Calculations on H2O2 adsorbed on Rh(111) precovered with 11.9 O per nm² (1.01 nm² cell) with optB88-vdW//rev-vdW-DF2 (remark: the same calculation in rev-vdW-DF2 missed its lab check on clean surfaces; an adsorbed state may be short-lived) yield a weakening of adsorption relative to the clean surface (positive if weaker) of -0.09 eV. Calculations on atomic O adsorbed on Ru(10-15) precovered with 2.4 Me-amd per nm² (1.69 nm² cell, Me-amd: N,N'-dimethylacetamidinate) with rev-vdW-DF2 (remark: this method missed its lab check on clean surfaces; the clean surface's cell may differ in width) yield a weakening of adsorption relative to the clean surface (positive if weaker) of 0.23 eV.